Calculated properties

| Crystal | Space group | System | Method | Lattice constant a [Å] | Lattice constant c [Å] | Mean distance from the doped site to its 4 nearest neighbours [Å] | Change in volume per atom [%] |
|---|---|---|---|---|---|---|---|
| Cu2GaAlSe4 | I-4 | Pb_Cu defect (site 2 of 2), substitution level 1/8 | PBE | 5.778 | 11.33 | 2.879 | 5.625 |